First-principles data

At the LAK + Boltzmann transport with a constant relaxation time level, Y2Pt (space group Pnma) (r2SCAN structure, axes b < a < c) (remark: the same calculation in r2SCAN missed its lab check on Hall coefficients for a constant mean free path; so anisotropic that a polycrystal's value can lie far from the mean) shows a normal Hall coefficient at 295 K (low field along a, negative for n-type conduction) of -3.06 ×10⁻¹⁰ m³/C, an ordinary low-field Hall coefficient RH for B ∥ b at 295 K (negative for electrons) of -13.6 ×10⁻¹⁰ m³/C, an ordinary Hall resistivity per unit field ρH/B at 295 K for weak B along c (negative for electron-like conduction) of 1.49 ×10⁻¹⁰ m³/C and an orientationally averaged weak-field ordinary Hall coefficient at 295 K of -5.05 ×10⁻¹⁰ m³/C.
According to ωB97X-D3(BJ), gaseous AlCl(NMe2)2⁻ (doublet, anion of: chlorobis(dimethylamido)aluminium) has a distance between Al and Cl of 2.241 angstrom, an Al–N distance (center to ligand) of 1.843 angstrom, a smallest chlorine–aluminum–nitrogen angle of 105 degrees, a widest Cl–Al–N angle of 112 degrees and a θ_N-Al-N of 107 degrees.